When the fluorine–gold complex (F$_{\mathrm{i}}$–Au$_{\mathrm{Si}}$) in diamond cubic Si in Fd-3m, no. 227 (charge -1, spin 1/2, about Cs symmetry, nucleus: Si with 3 Si at 2.32 to 2.36 Å and 1 Au at 2.43 Å, with the most spin) is calculated with HSE06 hybrid DFT (remark: sensitive to the k-mesh; the isotropic part lacks core polarization), the smallest-magnitude principal value of the ²⁹Si hyperfine tensor is -167 MHz, the middle principal silicon-29 HFC value by magnitude is -169 MHz and the ²⁹Si HF tensor principal value A$_{ii}$ (largest in magnitude) is -267 MHz.